First-principles data

Crystal & Symmetry & Case & Functional & Result \\
\hline
Li4Ca3Si2N6 & C2/m & point defect P_N (4-fold site), site fraction 1/12 & r2SCAN meta-GGA & substitution energy 1.71 eV \\
Ca5ZnO6 (calcium zinc oxide) & C2/m & - & r2SCAN+D3(BJ) & electron effective mass 0.43 electron masses \\
intermetallic Co2PdPtNi5 & Cm & - & r2SCAN meta-GGA & bulk modulus 212 GPa \\
intermetallic Ti5Rh3 & P6_3/mcm & point defect Mo_Ti (8-fold site), site fraction 1/20 & GGA-PBEsol & density of states within about 0.4 eV of the Fermi level 1.135 states/eV per atom \\
Ba3MgLa3Se8 & R-3m & neutral La-on-Ba antisite, 30-atom cell & r2SCAN+SOC & density of states within about 0.4 eV of the Fermi level 0.277 states/eV per atom \\
CrB-type SrGe & Cmcm & - & r2SCAN+SOC & density of states within about 0.2 eV of the Fermi level 0.307 states/eV per atom; mean Fermi velocity 4.412 10⁵ m/s \\
Ta3Nb4CN6 & I4mm & Sb substituting for Nb (site 3 of 4), 12.5% Sb & GGA-PBEsol & density of states within about 0.4 eV of the Fermi level 0.408 states/eV per atom \\
Cs2RbAsF6 & Fm-3m & (110)-oriented surface, 10.0 Å thin film & GGA-PBEsol & surface energy 0.26 J/m² \\